Computed values

trigonal magnesium mercury fluoride (Mg2HgF6) in P-31m, No. 162 | Boltzmann equation in r²SCAN | proportion of κL due to wave-like phonon tunnelling at room temperature (Boltzmann equation, r2SCAN) 8.19 % | anisotropy factor κ_lat(max)/κ_lat(min) at room temperature from the BTE with the r2SCAN meta-GGA 1.28 | lattice contribution to the thermal conductivity along the least conducting axis at room temperature, calculated by solving the BTE with the r²SCAN functional 3.80 W/m·K | average frequency-normalised phonon linewidth at room temperature (Boltzmann transport, r2SCAN) 2.73 % | average κL (r2SCAN, 300 K) 4.51 W/m·K
monoclinic scandium tin telluride (Sc2SnTe4) in C2/m, No. 12 | Boltzmann equation in r²SCAN+rVV10 | proportion of κL due to wave-like phonon tunnelling at room temperature (Boltzmann equation, r2SCAN) 8.06 % | average frequency-normalised phonon linewidth at room temperature (Boltzmann transport, r2SCAN) 2.86 %
orthorhombic Cu2GeTeS2 in Imm2, No. 44 | Boltzmann equation in r²SCAN | proportion of κL due to wave-like phonon tunnelling at room temperature (Boltzmann equation, r2SCAN) 1.49 % | anisotropy factor κ_lat(max)/κ_lat(min) at room temperature from the BTE with the r2SCAN meta-GGA 1.39 | lattice contribution to the thermal conductivity along the least conducting axis at room temperature, calculated by solving the BTE with the r²SCAN functional 5.08 W/m·K | average frequency-normalised phonon broadening at room temperature at the r2SCAN level 2.6 % | average κL (r2SCAN, 300 K) 5.81 W/m·K
Tl2MgSnTe4 in I-42m | Boltzmann equation in r²SCAN+rVV10 | proportion of κL due to wave-like phonon tunnelling at room temperature (Boltzmann equation, r2SCAN) 19.11 % | anisotropy factor κ_lat(max)/κ_lat(min) at room temperature from the BTE with the r2SCAN meta-GGA 2.07 | lattice contribution to the thermal conductivity along the least conducting axis at room temperature, calculated by solving the BTE with the r²SCAN functional 0.28 W/m·K | average frequency-normalised phonon linewidth at room temperature (Boltzmann transport, r2SCAN) 7.03 % | isotropic average of the lattice thermal conductivity tensor at room temperature (Boltzmann transport, r2SCAN meta-GGA) 0.37 W/m·K
wurtzite CdSe | Boltzmann equation in r²SCAN+rVV10 | proportion of κL due to wave-like phonon tunnelling at room temperature (Boltzmann equation, r2SCAN) 1.17 % | r2SCAN+rVV10 anisotropy ratio (max/min) of the lattice thermal conductivity at room temperature 1.12 | κ_lat along the lowest-conductivity axis (T = 300 K, r2SCAN+rVV10) 5.11 W/m·K | average frequency-normalised phonon broadening at room temperature from r2SCAN including dispersion interactions 2.7 % | isotropic average of the lattice thermal conductivity tensor at room temperature (Boltzmann transport, r2SCAN meta-GGA) 5.32 W/m·K; vs measured: thermal conductivity = 9 W/(m K) (300 K, approximate)
AgCuInGaTe4 in I-4 | Boltzmann equation in r²SCAN | proportion of κL due to wave-like phonon tunnelling at room temperature (Boltzmann equation, r2SCAN) 2.00 % | ratio of the largest to the smallest principal lattice thermal conductivity at room temperature calculated with r2SCAN 1.07 | r2SCAN phonon thermal conductivity κph in the direction of poorest heat conduction at room temperature 3.47 W/m·K | average frequency-normalised phonon broadening at room temperature at the r2SCAN level 2.1 % | isotropic average of the lattice thermal conductivity tensor at room temperature (Boltzmann transport, r2SCAN meta-GGA) 3.64 W/m·K
cubic BaPo in Fm-3m, No. 225 | Boltzmann equation in r²SCAN | proportion of κL due to wave-like phonon tunnelling at room temperature (Boltzmann equation, r2SCAN) 1.00 % | anisotropy factor κ_lat(max)/κ_lat(min) at room temperature from the BTE with the r2SCAN meta-GGA 1.00 | lattice contribution to the thermal conductivity along the least conducting axis at room temperature, calculated by solving the BTE with the r²SCAN functional 5.60 W/m·K | average frequency-normalised phonon linewidth at room temperature (Boltzmann transport, r2SCAN) 1.10 % | average κL (r2SCAN, 300 K) 5.6 W/m·K
tetragonal Al2GeSe in I-42d, No. 122 | Boltzmann equation in r²SCAN | proportion of κL due to wave-like phonon tunnelling at room temperature (Boltzmann equation, r2SCAN) 1.16 % | ratio of the largest to the smallest principal lattice thermal conductivity at room temperature calculated with r2SCAN 1.06 | r2SCAN phonon thermal conductivity κph in the direction of poorest heat conduction at room temperature 21.62 W/m·K | average frequency-normalised phonon broadening at room temperature at the r2SCAN level 0.8 % | isotropic average of the lattice thermal conductivity tensor at room temperature (Boltzmann transport, r2SCAN meta-GGA) 22.48 W/m·K
tetragonal magnesium cadmium zinc telluride (MgCd2ZnTe4) in I-4, No. 82 | Boltzmann equation in r²SCAN+rVV10 | proportion of κL due to wave-like phonon tunnelling at room temperature (Boltzmann equation, r2SCAN) 2.00 % | anisotropy factor κ_lat(max)/κ_lat(min) at room temperature from the BTE with the r2SCAN meta-GGA 1.08 | lattice contribution to the thermal conductivity along the least conducting axis at room temperature, calculated by solving the BTE with the r²SCAN functional 4.38 W/m·K | average frequency-normalised phonon linewidth at room temperature (Boltzmann transport, r2SCAN) 1.50 % | mean phonon thermal conductivity κph at room temperature calculated using r2SCAN with van der Waals corrections 4.61 W/m·K
In4Te3 in Pnnm | Boltzmann equation in r²SCAN+rVV10 | proportion of κL due to wave-like phonon tunnelling at room temperature (Boltzmann equation, r2SCAN) 17.00 % | anisotropy factor κ_lat(max)/κ_lat(min) at room temperature from the BTE with the r2SCAN meta-GGA 1.84 | lattice contribution to the thermal conductivity along the least conducting axis at room temperature, calculated by solving the BTE with the r²SCAN functional 0.49 W/m·K | average frequency-normalised phonon linewidth at room temperature (Boltzmann transport, r2SCAN) 3.60 % | isotropic average of the lattice thermal conductivity tensor at room temperature (Boltzmann transport, r2SCAN meta-GGA) 0.67 W/m·K
tetragonal mercury tin arsenide (HgSnAs2) in I-42d, No. 122 | Boltzmann equation in r²SCAN+rVV10 | proportion of κL due to wave-like phonon tunnelling at room temperature (Boltzmann equation, r2SCAN) 8.92 % | average frequency-normalised phonon linewidth at room temperature (Boltzmann transport, r2SCAN) 2.55 %
rhombohedral Bi2TeSe2 in R3m, No. 160 | Boltzmann equation in r²SCAN+rVV10 | proportion of κL due to wave-like phonon tunnelling at room temperature (Boltzmann equation, r2SCAN) 7.58 % | anisotropy factor κ_lat(max)/κ_lat(min) at room temperature from the BTE with the r2SCAN meta-GGA 3.11 | κ_lat along the lowest-conductivity axis (T = 300 K, r2SCAN+rVV10) 0.70 W/m·K | average frequency-normalised phonon broadening at room temperature from r2SCAN including dispersion interactions 3.7 % | isotropic average of the lattice thermal conductivity tensor at room temperature (Boltzmann transport, r2SCAN meta-GGA) 1.68 W/m·K; vs measured: Bi2TeSe2 (R-3m): thermal conductivity = 1.45 W/(m K) (total, n-type)
tetragonal zinc manganese aluminum selenide (ZnMnAl4Se8) in P-4, No. 81 | Boltzmann equation in r²SCAN+rVV10 | proportion of κL due to wave-like phonon tunnelling at room temperature (Boltzmann equation, r2SCAN) 1.00 % | average frequency-normalised phonon linewidth at room temperature (Boltzmann transport, r2SCAN) 0.80 %
orthorhombic Y2TeO6 in P2_12_12_1, No. 19 | Boltzmann equation in r²SCAN | proportion of κL due to wave-like phonon tunnelling at room temperature (Boltzmann equation, r2SCAN) 8.20 % | anisotropy factor κ_lat(max)/κ_lat(min) at room temperature from the BTE with the r2SCAN meta-GGA 1.11 | r2SCAN phonon thermal conductivity κph in the direction of poorest heat conduction at room temperature 4.16 W/m·K | average frequency-normalised phonon linewidth at room temperature (Boltzmann transport, r2SCAN) 1.57 % | isotropic average of the lattice thermal conductivity tensor at room temperature (Boltzmann transport, r2SCAN meta-GGA) 4.34 W/m·K
monoclinic lanthanum magnesium tantalum oxide (La3Mg2TaO9) in P2_1/c, No. 14 | Boltzmann equation in r²SCAN | proportion of κL due to wave-like phonon tunnelling at room temperature (Boltzmann equation, r2SCAN) 24.05 % | average frequency-normalised phonon linewidth at room temperature (Boltzmann transport, r2SCAN) 2.71 % | isotropic average of the lattice thermal conductivity tensor at room temperature (Boltzmann transport, r2SCAN meta-GGA) 2.83 W/m·K
Bi2OSe2 in C2/m | Boltzmann equation in r²SCAN+rVV10 | proportion of κL due to wave-like phonon tunnelling at room temperature (Boltzmann equation, r2SCAN) 6.00 % | anisotropy factor κ_lat(max)/κ_lat(min) at room temperature from the BTE with the r2SCAN meta-GGA 4.77 | lattice contribution to the thermal conductivity along the least conducting axis at room temperature, calculated by solving the BTE with the r²SCAN functional 0.86 W/m·K | average frequency-normalised phonon linewidth at room temperature (Boltzmann transport, r2SCAN) 2.80 % | isotropic average of the lattice thermal conductivity tensor at room temperature (Boltzmann transport, r2SCAN meta-GGA) 2.09 W/m·K
monoclinic LiYSiO4 in P2_1/c, No. 14 | Boltzmann equation in r²SCAN | proportion of κL due to wave-like phonon tunnelling at room temperature (Boltzmann equation, r2SCAN) 6.13 % | anisotropy factor κ_lat(max)/κ_lat(min) at room temperature from the BTE with the r2SCAN meta-GGA 1.48 | r2SCAN phonon thermal conductivity κph in the direction of poorest heat conduction at room temperature 5.47 W/m·K | average frequency-normalised phonon linewidth at room temperature (Boltzmann transport, r2SCAN) 1.70 % | isotropic average of the lattice thermal conductivity tensor at room temperature (Boltzmann transport, r2SCAN meta-GGA) 6.83 W/m·K
monoclinic Cu2B2SeS3 in C2, No. 5 | Boltzmann equation in r²SCAN | proportion of κL due to wave-like phonon tunnelling at room temperature (Boltzmann equation, r2SCAN) 1.81 % | anisotropy factor κ_lat(max)/κ_lat(min) at room temperature from the BTE with the r2SCAN meta-GGA 1.26 | lattice contribution to the thermal conductivity along the least conducting axis at room temperature, calculated by solving the BTE with the r²SCAN functional 7.74 W/m·K | average frequency-normalised phonon linewidth at room temperature (Boltzmann transport, r2SCAN) 1.69 % | average κL (r2SCAN, 300 K) 8.96 W/m·K
rhombohedral cadmium beryllium selenide (CdBe3Se4) in R3m, No. 160 | Boltzmann equation in r²SCAN | proportion of κL due to wave-like phonon tunnelling at room temperature (Boltzmann equation, r2SCAN) 1.00 % | anisotropy factor κ_lat(max)/κ_lat(min) at room temperature from the BTE with the r2SCAN meta-GGA 2.35 | lattice contribution to the thermal conductivity along the least conducting axis at room temperature, calculated by solving the BTE with the r²SCAN functional 5.76 W/m·K | average frequency-normalised phonon linewidth at room temperature (Boltzmann transport, r2SCAN) 0.90 % | average κL (r2SCAN, 300 K) 11.0 W/m·K
trigonal magnesium vanadium oxide (Mg2VO3) in P-3m1, No. 164 | Boltzmann equation in r²SCAN | proportion of κL due to wave-like phonon tunnelling at room temperature (Boltzmann equation, r2SCAN) 0.83 % | average frequency-normalised phonon broadening at room temperature at the r2SCAN level 0.6 %
HgZn3Te4 in Pmn21 | Boltzmann equation in r²SCAN | proportion of κL due to wave-like phonon tunnelling at room temperature (Boltzmann equation, r2SCAN) 4.00 % | anisotropy factor κ_lat(max)/κ_lat(min) at room temperature from the BTE with the r2SCAN meta-GGA 1.39 | lattice contribution to the thermal conductivity along the least conducting axis at room temperature, calculated by solving the BTE with the r²SCAN functional 2.13 W/m·K | average frequency-normalised phonon linewidth at room temperature (Boltzmann transport, r2SCAN) 1.60 % | average κL (r2SCAN, 300 K) 2.5 W/m·K
triclinic copper vanadium fluoride (CuVF6) in P-1, No. 2 | Boltzmann equation in r²SCAN | proportion of κL due to wave-like phonon tunnelling at room temperature (Boltzmann equation, r2SCAN) 9.24 % | average frequency-normalised phonon broadening at room temperature at the r2SCAN level 3.4 %
NaGdPd2F8 in I422 | Boltzmann equation in r²SCAN | proportion of κL due to wave-like phonon tunnelling at room temperature (Boltzmann equation, r2SCAN) 9.58 % | average frequency-normalised phonon linewidth at room temperature (Boltzmann transport, r2SCAN) 3.66 %
breyite (CaSiO3) | Boltzmann equation in r²SCAN | proportion of κL due to wave-like phonon tunnelling at room temperature (Boltzmann equation, r2SCAN) 17.04 % | ratio of the largest to the smallest principal lattice thermal conductivity at room temperature calculated with r2SCAN 1.57 | r2SCAN phonon thermal conductivity κph in the direction of poorest heat conduction at room temperature 2.31 W/m·K | average frequency-normalised phonon broadening at room temperature at the r2SCAN level 2.0 % | isotropic average of the lattice thermal conductivity tensor at room temperature (Boltzmann transport, r2SCAN meta-GGA) 2.91 W/m·K; vs measured: thermal conductivity = 4.03 W/(m K) (wollastonite, polycrystal, 298 K, average over crystal orientations)
orthorhombic calcium titanium tin oxide (CaTi2SnO6) in Amm2, No. 38 | Boltzmann equation in r²SCAN | proportion of κL due to wave-like phonon tunnelling at room temperature (Boltzmann equation, r2SCAN) 9.18 % | anisotropy factor κ_lat(max)/κ_lat(min) at room temperature from the BTE with the r2SCAN meta-GGA 2.02 | lattice contribution to the thermal conductivity along the least conducting axis at room temperature, calculated by solving the BTE with the r²SCAN functional 3.37 W/m·K | average frequency-normalised phonon linewidth at room temperature (Boltzmann transport, r2SCAN) 2.48 % | isotropic average of the lattice thermal conductivity tensor at room temperature (Boltzmann transport, r2SCAN meta-GGA) 5.21 W/m·K | r2SCAN orientationally averaged lattice thermal conductivity κ_lat for 20 nm grains at room temperature 2.87 W/m·K
monoclinic CaTe3O8 in C2/c, No. 15 | Boltzmann equation in r²SCAN | proportion of κL due to wave-like phonon tunnelling at room temperature (Boltzmann equation, r2SCAN) 9.53 % | anisotropy factor κ_lat(max)/κ_lat(min) at room temperature from the BTE with the r2SCAN meta-GGA 2.17 | lattice contribution to the thermal conductivity along the least conducting axis at room temperature, calculated by solving the BTE with the r²SCAN functional 2.67 W/m·K | average frequency-normalised phonon linewidth at room temperature (Boltzmann transport, r2SCAN) 1.74 % | average κL (r2SCAN, 300 K) 4.07 W/m·K
monoclinic Cu2CdGeSe3S in Cm, No. 8 | Boltzmann equation in r²SCAN | proportion of κL due to wave-like phonon tunnelling at room temperature (Boltzmann equation, r2SCAN) 2.60 % | anisotropy factor κ_lat(max)/κ_lat(min) at room temperature from the BTE with the r2SCAN meta-GGA 1.21 | lattice contribution to the thermal conductivity along the least conducting axis at room temperature, calculated by solving the BTE with the r²SCAN functional 3.64 W/m·K | average frequency-normalised phonon linewidth at room temperature (Boltzmann transport, r2SCAN) 3.57 % | isotropic average of the lattice thermal conductivity tensor at room temperature (Boltzmann transport, r2SCAN meta-GGA) 3.99 W/m·K
La4O4SeS2 in Amm2 | Boltzmann equation in r²SCAN | proportion of κL due to wave-like phonon tunnelling at room temperature (Boltzmann equation, r2SCAN) 3.02 % | anisotropy factor κ_lat(max)/κ_lat(min) at room temperature from the BTE with the r2SCAN meta-GGA 2.07 | r2SCAN phonon thermal conductivity κph in the direction of poorest heat conduction at room temperature 3.87 W/m·K | average frequency-normalised phonon linewidth at room temperature (Boltzmann transport, r2SCAN) 1.67 % | isotropic average of the lattice thermal conductivity tensor at room temperature (Boltzmann transport, r2SCAN meta-GGA) 6.28 W/m·K
orthorhombic potassium tantalum tungsten oxide (KTaWO6) in Ima2, No. 46 | Boltzmann equation in r²SCAN | proportion of κL due to wave-like phonon tunnelling at room temperature (Boltzmann equation, r2SCAN) 31.00 % | anisotropy factor κ_lat(max)/κ_lat(min) at room temperature from the BTE with the r2SCAN meta-GGA 1.20 | lattice contribution to the thermal conductivity along the least conducting axis at room temperature, calculated by solving the BTE with the r²SCAN functional 1.55 W/m·K | average frequency-normalised phonon linewidth at room temperature (Boltzmann transport, r2SCAN) 5.90 % | average κL (r2SCAN, 300 K) 1.73 W/m·K
tetragonal copper zinc gallium telluride (CuZn2GaTe4) in I-42m, No. 121 | Boltzmann equation in r²SCAN+rVV10 | proportion of κL due to wave-like phonon tunnelling at room temperature (Boltzmann equation, r2SCAN) 1.07 % | r2SCAN+rVV10 anisotropy ratio (max/min) of the lattice thermal conductivity at room temperature 1.01 | κ_lat along the lowest-conductivity axis (T = 300 K, r2SCAN+rVV10) 12.98 W/m·K | average frequency-normalised phonon broadening at room temperature from r2SCAN including dispersion interactions 1.0 % | isotropic average of the lattice thermal conductivity tensor at room temperature (Boltzmann transport, r2SCAN meta-GGA) 13.06 W/m·K
triclinic lutetium hafnium oxide (Lu4Hf3O12) in P-1, No. 2 | Boltzmann equation in r²SCAN | proportion of κL due to wave-like phonon tunnelling at room temperature (Boltzmann equation, r2SCAN) 20.69 % | ratio of the largest to the smallest principal lattice thermal conductivity at room temperature calculated with r2SCAN 1.47 | r2SCAN phonon thermal conductivity κph in the direction of poorest heat conduction at room temperature 2.56 W/m·K | average frequency-normalised phonon broadening at room temperature at the r2SCAN level 2.7 % | isotropic average of the lattice thermal conductivity tensor at room temperature (Boltzmann transport, r2SCAN meta-GGA) 3.11 W/m·K
trigonal strontium tin nitride (Sr9Sn3N2) in P-3m1, No. 164 | Boltzmann equation in r²SCAN | proportion of κL due to wave-like phonon tunnelling at room temperature (Boltzmann equation, r2SCAN) 16.03 % | average frequency-normalised phonon linewidth at room temperature (Boltzmann transport, r2SCAN) 3.71 %